Computed values

Crystal, Space group, Case, Theory, Result, measured
SrHBr (strontium hydride bromide), "P4/nmm, No. 129", -, r²SCAN+rVV10, density ρ 4.37 g/cc; formation energy ΔEcp relative to the most competing phases -53 meV/atom; energy of cohesion 3.55 eV per atom, density = 4.24 g/cm³ (PbFCl type)
NiPS, "P213, No. 198", -, GGA-PBE, density ρ 4.73 g/cc; formation energy ΔEcp relative to the most competing phases 17 meV/atom; energy of cohesion 4.14 eV per atom; total DOS at the Fermi energy 0.58 per eV per atom, -
UFeSi2, "P21/m, No. 11", no spin, r²SCAN, density ρ 9.40 g/cc; energy of cohesion 5.18 eV per atom; total DOS at the Fermi energy 1.003 per eV per atom, -
BaMnF4 (barium manganese tetrafluoride), "Cmc21, No. 36", -, r²SCAN+U, density ρ 4.66 g/cc; formation energy ΔEcp relative to the most competing phases -5 meV/atom, "density = 4.634 g/cm³ (orthorhombic, single crystal, 298 K, X-ray lattice constants)"
LaRhSi, "P213, No. 198", -, r²SCAN+rVV10, density ρ 6.93 g/cc; formation energy ΔEcp relative to the most competing phases -25 meV/atom; energy of cohesion 6.00 eV per atom; total DOS at the Fermi energy 0.30 per eV per atom, -
LiIr2Al, "Fm-3m, No. 225", -, r²SCAN, density ρ 13.68 g/cc; energy of cohesion 5.44 eV per atom; total DOS at the Fermi energy 0.68 per eV per atom, -
YOs4B4, "P42/n, No. 86", -, GGA-PBE, density ρ 12.97 g/cc; formation energy ΔEcp relative to the most competing phases 11 meV/atom; energy of cohesion 7.36 eV per atom; total DOS at the Fermi energy 0.82 per eV per atom, -
KBaRh4As4, "Cmmm, No. 65", -, r²SCAN, density ρ 6.92 g/cc; formation energy ΔEcp relative to the most competing phases -2 meV/atom; energy of cohesion 4.44 eV per atom; total DOS at the Fermi energy 0.44 per eV per atom, -
MgMnS2, "Imm2, No. 44", -, r²SCAN+rVV10, density ρ 3.44 g/cc; formation energy ΔEcp relative to the most competing phases 34 meV/atom; energy of cohesion 4.23 eV per atom, -
Ni7Pt2Al7, "R-3m, No. 166", -, GGA-PBE, density ρ 8.09 g/cc; formation energy ΔEcp relative to the most competing phases 69 meV/atom; energy of cohesion 4.91 eV per atom; total DOS at the Fermi energy 0.53 per eV per atom, -
Lu(OH)3 (lutetium trihydroxide), "P63/m, No. 176", -, r²SCAN+D4, density ρ 6.61 g/cc; formation energy ΔEcp relative to the most competing phases 5 meV/atom, -
LaAuO2(SeO4), "P2/c, No. 13", -, r²SCAN+rVV10, density ρ 5.84 g/cc; energy of cohesion 4.57 eV per atom, -